Computed values

We ran r2SCAN, for the best-conducting or the mean polarisation on Na3Ba2N (P-3m1) (remark: above a zero of ε1 at 2.30 eV that is too damped to count) and found that its lowest plasmon excitation energy (polarization-averaged or polarized along the best-conducting direction) is 5.15 eV. When Cu4SiS5 (I-4) is calculated with r2SCAN, for the best-conducting or the mean polarisation, the lowest plasmon excitation energy (polarization-averaged or polarized along the best-conducting direction) is 1.67 eV. When Li3SrNiBi5 (C2/m) is calculated with r2SCAN, for the best-conducting or the mean polarisation, the lowest plasmon excitation energy (polarization-averaged or polarized along the best-conducting direction) is 12.97 eV. When BaSrV2O6 (P6_3/mmc) is calculated with r2SCAN, for the best-conducting or the mean polarisation, the lowest plasmon excitation energy (polarization-averaged or polarized along the best-conducting direction) is 1.41 eV.